ωB97M-V//ωB97X-D3(BJ) gives gaseous SiH3(vinyl) (name: vinylsilane) an energy of the optimised cation relative to the vertically ionised molecule of -0.49 eV.

r²SCAN predicts that wurtzite GaN with Sc on 25% of the cation sites, with the dopants confined to every second basal plane (stress-free, Ga36Sc12N48 cell, uniform polarization reversal through the layered hexagonal structure) (remark: not checked against measurements) has an activation barrier for ferroelectric switching of 295.6 meV per formula unit and an energy of the polarization-reversed state with respect to the starting state, for a fixed dopant arrangement of 0.1 meV per formula unit.